Calculated properties

We ran r²SCAN on Zn2MnAs2 in Ima2 and found that its highest magnetic moment on any atom is 4.01 μB, its magnetisation μ_0M is 0.00 T and its energy of the lowest non-ferromagnetic order relative to the ferromagnetic state is -188 meV per magnetic atom.
We ran r²SCAN on Sc2MnBaS5 in Pmc21 and found that its highest magnetic moment on any atom is 4.15 μB, its magnetisation μ_0M is 0.00 T and its energy of the lowest non-ferromagnetic order relative to the ferromagnetic state is -158 meV per magnetic atom.